## AuCuZr4 (P4/mmm, tetragonal)
r²SCAN results
K_0: 120 GPa

## Sn2InCuBa (Imm2, orthorhombic)
r²SCAN results
K_0: 52 GPa